First-principles data

orthorhombic Sr3Pd4Sb4 (space group Pmmm), neutral native Sr interstitial, 33-site supercell, all Δμ = 0 relative to the elemental phases by AM05 (remark: doubtful: it includes the strain energy of another functional's geometry) → formation enthalpy 0.42 eV
Ra2AuO3, (001) thin film, slab thickness of about 13 Å, indexed in the ordered cell, Ra atoms nearest the surface replaced with Ba by r2SCAN meta-GGA → density of states within about 0.2 eV of the Fermi energy 0.069 states/eV per atom
trigonal AuCu2Sn3 (space group P-3m1), (10-10) face, 7.3 Å thick layer by r2SCAN meta-GGA → density of states within about 0.2 eV of the Fermi energy 0.517 states/eV per atom
rhombohedral CrMoF6 (space group R-3), neutral Mo on the Cr site, supercell of 32 atoms by GAM → total spin moment ms of the cell 24 μ_B, largest on-site spin moment 3.089 μ_B
tetragonal Co4Pt5Cu (space group P4/mmm), (110) face, 7.6 Å thick layer by HSE06 hybrid DFT → net magnetic moment μ 1.10 μB per atom
monoclinic ScHf2NbO8 (space group C2), F-on-O substitution (4-fold site), substitution level 1/16 by r2SCAN+rVV10 (remark: doubtful: it includes the strain energy of another functional's geometry) → ΔE_sub 0.21 eV
cubic MgIrNiGa (space group F-43m) by HSE06 hybrid DFT → K0 168 GPa
monoclinic Ga5NPAs3 (space group Cm), (010) face, 5.7 Å thick layer by HSE06 hybrid DFT → average nearest-neighbor distance ⟨dNN⟩ 2.201 Å, extent of the slab's atomic coordinates along the surface normal 4.509 Å, shortest nearest-neighbor distance 1.868 Å
monoclinic FePd2Ni6 (space group C2/m) by rev-vdW-DF2 → density of states within about 0.2 eV of the Fermi energy 1.158 states/eV per atom, spin polarization near the Fermi level -70.83 %, largest on-site spin moment 2.903 μ_B
tetragonal InSn3Se4 (space group P4/mmm), (110) face, 11.8 Å thick layer by PET-OMat-S (machine-learned potential) → specific surface energy 0.10 J m⁻²
InSb (space group Cmcm), Mn substituting for In (site 1 of 2), 16.7% Mn by HSE06 hybrid DFT → density of states within about 0.4 eV of the Fermi energy 0.298 states/eV per atom, spin polarization near the Fermi level 5.39 %, total spin moment ms of the cell 4.801 μ_B, largest on-site spin moment 4.739 μ_B
RuRh2Co2 (space group P3m1), Fe substituting for Co (next to 12 Co), 25% Fe by optB88-vdW → density of states within about 0.4 eV of the Fermi energy 1.400 states/eV per atom, spin polarization near the Fermi level -8.62 %, total spin moment ms of the cell 7.138 μ_B, largest on-site spin moment 2.525 μ_B
orthorhombic CaAu5Ge2 (space group Immm) by r2SCAN meta-GGA → cell volume per atom 20.0 A^3/atom
Sb2S2Te (space group R-3m), sheet, 2 layers by rev-vdW-DF2 → cleaving energy 0.34 J m⁻²
tetragonal LaHf2Ir2 (space group I4/mmm) by DFT (PBEsol) → density of states within about 0.4 eV of the Fermi energy 0.778 states/eV per atom
Ba6Pt2Au (space group P-31m), Y substituting for Ba, 1 in 18 by BEEF-vdW → density of states within about 0.4 eV of the Fermi energy 0.759 states/eV per atom